Calculated properties

CoNi₄Cu₃ (space group P2/m, no. 10); HSE06; density of states within about 0.4 eV of the Fermi level: 0.262 states/eV per atom; spin polarisation near the Fermi level: -21.75 %; largest spin moment on one atom: 2.130 μB